Calculated properties

| Crystal | Space group | Case | Functional | Remark | Result | lab value |
|---|---|---|---|---|---|---|
| Cu₆SbAsS₈ | No. 6 | - | DFT-LDA | - | calculated bandgap energy 0.00 eV | - |
| Al₄SbAs₃ | No. 215 | - | MACE-MPA-0 (machine-learned potential) | - | bulk modulus K 70 GPa | - |
| Pb₂TiSiO₆ | No. 123 | - | vdW-DF-C09 | - | calculated lowest direct band-gap energy E_dir 1.065 eV | - |
| HfPtS₂Se₂ | No. 6 | - | r2SCAN+rVV10 | - | mean atomic volume 21.9 Å³/atom | - |
| InGa₄As₅ | No. 82 | - | GGA-PBEsol | doubtful: the gap is so narrow that the bands may be inverted | average electron effective mass 0.01 m_0 | - |
| Ga₃PSb₂ | No. 156 | on the lattice of In3PSb2 | GGA-PBE | - | density of states N(E) averaged over approximately E_F ± 0.2 eV 0.115 states/eV per atom | - |
| Li₂SbNbO₆ | No. 148 | +2% uniaxial strain along [11-20] | HSE06@PBE | - | calculated lowest direct band-gap energy E_dir 5.113 eV | - |
| NiFePBr | - | freestanding sheet, +1.6% uniaxial strain in its plane, at right angles to a shortest lattice vector | DFT-LDA | - | density of states N(E) averaged over approximately E_F ± 0.2 eV 0.617 states/eV per atom; E_strain 1.713 meV per atom; in-plane uniaxial stress (+ tensile, − compressive) 1.067 N/m | - |
| InNbS₄ | No. 166 | - | PET-MAD-S 1.6 (machine-learned potential) | - | ΔH_f -0.68 eV per atom | - |
| Ag₂CaO₂ | No. 15 | on the lattice of Ag2PbO2 | GGA-PBE | - | ⟨d_NN⟩ 2.126 angstrom; average Ca-site bond length (4 nearest neighbors) 2.279 angstrom | - |
| β-MoSi₂ | - | - | GGA-PBEsol | - | modulus of rigidity (Hill average) 159.4 GPa; Hill-averaged Young's modulus 385.8 GPa; elastic constant C11 435.8 GPa; elastic constant C12 80.22 GPa; elastic constant C13 130.7 GPa; elastic constant C33 442.6 GPa | MoSi2 (I4/mmm): Young's modulus = 406.9 GPa (ceramic, about 5% porosity); MoSi2 (tetragonal, I4/mmm): shear modulus = 166.5 GPa (about 96% dense, 6.041 g/cc) |
| MgSeO4 | Cmcm | -1.5% biaxial strain in the (001) plane | GGA-PBE | - | E_strain 3.234 meV per atom; mean in-plane stress (negative in compression) -2.524 GPa | - |
| WMo₃Te₈ | No. 6 | - | PBE+D3(BJ) | - | ΔH_f -0.21 eV per atom | - |
| Au2PtSn | Fm-3m | - | SevenNet-0 (machine-learned potential) | - | mean atomic volume 18.9 Å³/atom | - |
| KBaTiBiO₆ | No. 216 | at 12 GPa | PBE+U | - | mean atomic volume 13.0 Å³/atom | - |
| CuGaI4 | I-4 | +2.25% biaxial strain in the (001) plane | GLLB-SC | - | harmonic average of the effective mass of holes over crystal directions 0.718 m_0 | - |